Task: estimate the DFT-r2SCAN result for Pu2C3-type C$_{3}$La$_{2}$.
Answer: DOS near E$_{F}$ (about ±0.4 eV) 0.621 states/eV per atom

Task: estimate the WC result for Fe$_{7}$Ge$_{4}$ in P-6m2, no. 187.
Answer: DOS near E$_{F}$ (about ±0.4 eV) 0.872 states/eV per atom, electron spin polarization in an energy window around E$_{F}$ -33.26 % and largest single-site spin moment (m$_{max}$) 2.328 μ_B

Q: What does PBE+U give for O$_{8}$Si$_{3}$W in Cmmm, no. 65?
A: The DOS near E$_{F}$ (about ±0.4 eV) is 0.341 states/eV per atom.

Task: estimate the r2SCAN+rVV10 result for Pt2Re2Se7Te in Pm.
Answer: DOS near E$_{F}$ (about ±0.4 eV) 0.548 states/eV per atom

Q: What does rVV10 give for AlBInN$_{3}$ in P-3m1, no. 164 (using the GaAlBN$_{3}$ cell parameters)?
A: The DOS near E$_{F}$ (about ±0.4 eV) is 0.135 states/eV per atom.

Q: What does DFT-PBEsol give for CoInNi in P3m1, no. 156 (using the CoAgNi cell parameters)?
A: The DOS near E$_{F}$ (about ±0.4 eV) is 1.149 states/eV per atom and the largest single-site spin moment (m$_{max}$) is 1.476 μ_B.

Q: What does SCAN give for CaCeCuO$_{4}$ in Aem2, no. 39?
A: The DOS near E$_{F}$ (about ±0.4 eV) is 0.339 states/eV per atom.

Q: What does DFT (LDA) give for As$_{3}$B$_{2}$Sb in P-6m2, no. 187?
A: The DOS near E$_{F}$ (about ±0.4 eV) is 0.177 states/eV per atom.

Task: estimate the DFT-PBE result for InNa$_{3}$O$_{2}$ in Pmmm, no. 47.
Answer: DOS near E$_{F}$ (about ±0.4 eV) 0.259 states/eV per atom

Q: What does DFT-PBEsol give for CrMo$_{5}$N$_{6}$ in C2/m, no. 12 (-1% (001) biaxial strain)?
A: The DOS near E$_{F}$ (about ±0.4 eV) is 0.547 states/eV per atom, the strain energy E$_{s}$ is 4.515 meV atom⁻¹ and the average in-plane normal stress (+ tensile, − compressive) is -7.456 GPa.

Q: What does DFT-PBE give for Al$_{10}$NbW in P312, no. 149 (remark: doubtful)?
A: The DOS near E$_{F}$ (about ±0.4 eV) is 0.298 states/eV per atom.

Q: What does PW91 give for N$_{8}$Nb$_{7}$Ta in Pmm2, no. 25 (+3% uniaxial strain parallel to [010])?
A: The DOS near E$_{F}$ (about ±0.4 eV) is 0.192 states/eV per atom.

Task: estimate the revPBE result for AuGaTe$_{2}$ in I4/mcm, no. 140.
Answer: DOS near E$_{F}$ (about ±0.4 eV) 0.521 states/eV per atom

Q: What does r2SCAN+rVV10 give for ScB5N6 in P-6m2?
A: The DOS near E$_{F}$ (about ±0.4 eV) is 0.121 states/eV per atom.

Q: What does DFT-PBE give for Mo$_{5}$N$_{8}$W$_{3}$ in P3m1, no. 156 (+3% (0001) biaxial strain) (remark: doubtful: the average over energy may be far from the value at the Fermi level itself, and can even change the other way)?
A: The DOS near E$_{F}$ (about ±0.4 eV) is 0.387 states/eV per atom.

Q: What does DFT-PBEsol give for Rh$_{3}$Te$_{8}$ in R-3, no. 148?
A: The DOS near E$_{F}$ (about ±0.4 eV) is 0.340 states/eV per atom.

Q: What does DFT-PBE give for a sheet of CuO?
A: The DOS near E$_{F}$ (about ±0.4 eV) is 0.469 states/eV per atom.

Q: What does DFT-PBE give for Nb$_{3}$O$_{8}$W in P2/m, no. 10 (under biaxial strain of +2% in the (001) plane, other dimensions fixed)?
A: The DOS near E$_{F}$ (about ±0.4 eV) is 0.490 states/eV per atom, the strain energy E$_{s}$ is 14.13 meV atom⁻¹ and the average in-plane normal stress (+ tensile, − compressive) is 9.476 GPa.

Task: estimate the DFT (LDA) result for Ga$_{4}$K$_{4}$SSe$_{7}$ in P3m1, no. 156.
Answer: DOS near E$_{F}$ (about ±0.4 eV) 0.909 states/eV per atom

Q: What does DFT-r2SCAN give for NbO$_{8}$Ti$_{2}$V in Cmm2, no. 35 (external pressure of 3 GPa)?
A: The DOS near E$_{F}$ (about ±0.4 eV) is 0.315 states/eV per atom, the electron spin polarization in an energy window around E$_{F}$ is 85.43 % and the largest single-site spin moment (m$_{max}$) is 1.567 μ_B.

Q: What does BLYP give for N$_{6}$Nb$_{5}$Ti in Cmmm, no. 65?
A: The DOS near E$_{F}$ (about ±0.4 eV) is 0.498 states/eV per atom.

Q: What does PBE+D3(BJ) give for NbSn3Se8 in P-6m2 (+2.4% uniaxial strain along [11-20], other dimensions held)?
A: The DOS near E$_{F}$ (about ±0.4 eV) is 0.468 states/eV per atom, the strain energy E$_{s}$ is 0.239 meV atom⁻¹ and the stress along the uniaxial loading direction (positive for tension) is 0.894 GPa.

Q: What does PBE+D3(BJ) give for MoReS4 in C2/m (-2% uniaxial strain along [001])?
A: The DOS near E$_{F}$ (about ±0.4 eV) is 0.418 states/eV per atom, the strain energy E$_{s}$ is 3.651 meV atom⁻¹ and the stress along the uniaxial loading direction (positive for tension) is -3.305 GPa.

Q: What does DFT-PBE give for δ3-MoN (+0.75% (0001) biaxial strain)?
A: The DOS near E$_{F}$ (about ±0.4 eV) is 0.399 states/eV per atom, the strain energy E$_{s}$ is 1.875 meV atom⁻¹ and the average in-plane normal stress (+ tensile, − compressive) is 4.358 GPa.